Calculated properties

We ran PBEsol (partly with r2SCAN force constants) + T-matrix and Boltzmann transport on Mg replacing Si in 3C-silicon carbide (space group F-43m) (charge -2, no free-carrier scattering, 1e20 defects/cm³) (remark: the same calculation in r2SCAN missed its lab check on dopants that give free carriers; the defect's scattering is probably a little low; may not be converged in the phonon mesh) and found that its lattice thermal conductivity at 200 K is 527 W/(m K), its lattice thermal conductivity at 400 K is 230 W/(m K) and its lattice thermal conductivity at 600 K is 151 W/(m K).